- zinc-blende ZnS, Al_Zn: DFT-HSE06 closest aluminum–sulfur distance, charge state +1 2.27 angstrom, magnitude of the Al displacement from its lattice site for defect charge +1 0.01 angstrom